First-principles data

elementary step CH₃C* → CH₂C* + H* on the Al/Cu-terminated η2-CuAl(001) surface, with cell axes ordered b < c < a by harmonic transition-state theory on rev-vdW-DF2 (remark: this method missed its lab check on barriers) => log10 of the forward rate constant in s⁻¹ (200 °C) 0.0, log10 of the forward rate constant in s⁻¹ (300 °C) 2.1, log10 of the forward rate constant in s⁻¹ (400 °C) 3.6, log10 of the backward rate constant in s⁻¹ (300 °C, per site at unit coverages) 5.3
SiBrCl₂* → SiBrCl* + Cl* on the Mo/Si-terminated (110) surface of tetragonal MoSi₂ by harmonic transition-state theory on optB88-vdW//rev-vdW-DF2 (remark: the same calculation in rev-vdW-DF2 missed its lab check on barriers) => log10 of the forward rate constant in s⁻¹ (200 °C) 11.5, log10 of the forward rate constant in s⁻¹ (300 °C) 11.8, log10 of the forward rate constant in s⁻¹ (400 °C) 11.9, log10 of the backward rate constant in s⁻¹ (300 °C, per site at unit coverages) 10.5
cyclo[C(CH₃)(O)CHCCHCH]* + O* → cyclo[C(CH₃)(O)CHCCCH]* + OH* on Rh(100) by harmonic transition-state theory on r2SCAN+rVV10//rev-vdW-DF2 (remark: the same calculation in rev-vdW-DF2 missed its lab check on barriers) => log10 of the forward rate constant in s⁻¹ (200 °C, per site at unit coverages) 0.3, log10 of the forward rate constant in s⁻¹ (300 °C, per site at unit coverages) 2.4, log10 of the forward rate constant in s⁻¹ (400 °C, per site at unit coverages) 4.0, log10 of the backward rate constant in s⁻¹ (300 °C, per site at unit coverages) 3.5
dissociation of adsorbed (CH₃)₃CNH₂ into CH₃C(CH₂)(CH₃)NH₂* and H* on Ru(0001) bearing 2.9 trimethylenemethane per nm², 1.02 nm² cell, tmm: trimethylenemethane by harmonic transition-state theory on RPBE//rev-vdW-DF2 (remark: may be too fast, as any rise to the separated fragments isn't counted; the reactant is unbound in this method, so this means little) => log10 of the forward rate constant in s⁻¹ (200 °C) -18.5, log10 of the forward rate constant in s⁻¹ (300 °C) -13.5, log10 of the forward rate constant in s⁻¹ (400 °C) -10.0